Calculated properties

crystal & space group & system & theory & density of states within about 0.2 eV of the Fermi level [states/eV per atom] \\
\hline
Au2Al & Fm-3m & (110) surface, 8.5 Å film & r²SCAN+SOC & 0.328 \\
VRu2Zn & Fm-3m & (110) surface, 8.4 Å film & PBEsol & 0.810 \\